DFT results

Formula  System  Functional  Remark  Base-10 logarithm of the equilibrium fractional coverage of the intact adsorbate at 400 °C, without reactions
amorphous SiO2 film surface with an areal OH density of 4.1/nm²  MoO2Cl2 adsorbed on a full inhibitor layer of (diethylamino)trimethylsilane (bound by SiMe3(NEt2) + H* → SiC3H9* + C4H11N; 2.8 per nm²), less one molecule per cell,, 1.45 nm² periodic slab, gas held at 10 Pa  transition-state theory on rev-vdW-DF2//r²SCAN+rVV10  not checked against measurements; one patch of a glass that a learned potential made; the slab has a lower form; with estimated vibrations  -10.2